DFT results

r²SCAN gives Pt$_{2}$Cu$_{5}$Ge (Pbam) a calculated energy gap of 0.00 eV.
HSE06 predicts that CdSc$_{2}$O$_{4}$ (Fd$\bar{3}$m) has a calculated energy gap of 4.50 eV.
HSE06 gives Rb$_{2}$AsS$_{3}$ (C2/m) a calculated energy gap of 2.89 eV.
r²SCAN+rVV10 predicts that ordered Ba$_{2}$Sn$_{0.875}$Ge$_{0.125}$S$_{4}$ (P1) has a calculated energy gap of 2.44 eV.
r²SCAN predicts that Sb4O4Se3 (Amm2) has a calculated energy gap of 0.44 eV.
G0W0 with spin-orbit coupling predicts that ordered In$_{0.25}$Al$_{0.75}$N (Cm) has a calculated energy gap of 3.95 eV.
B3LYP gives La$_{7}$Ag$_{8}$RhO$_{16}$ (R$\bar{3}$m) a calculated energy gap of 3.44 eV.
GW (G₀W₀@r²SCAN) predicts that Al$_{27}$P$_{26}$N (F$\bar{4}$3m) (start: r²SCAN) has a calculated energy gap of 2.57 eV.
r²SCAN gives Cu2ZnGeTe4 (I-42m) a calculated energy gap of 0.00 eV.
r²SCAN gives Hg$_{2}$OI (C2/c) a calculated energy gap of 1.15 eV.
HSE06 gives ordered CuIn$_{0.5}$Ga$_{0.5}$Se$_{2}$ (I$\bar{4}$2m) a calculated energy gap of 0.83 eV.
r²SCAN+rVV10 gives ordered YMg$_{0.75}$Zn$_{0.25}$ (P4/mmm) a calculated energy gap of 0.00 eV.